{"formula": "acetic acid adsorbed on bare Si(100), with buckled dimers (p(2×2))", "case": "coverage 0.85 per nm², intact", "xc": "r²SCAN+rVV10", "deformation energy of the surface [eV]": 0.33, "deformation energy of the adsorbate [eV]": 2.81, "interaction energy of the deformed adsorbate and surface [eV]": -4.74, "nonlocal dispersion term of the adsorption energy [eV]": -0.22}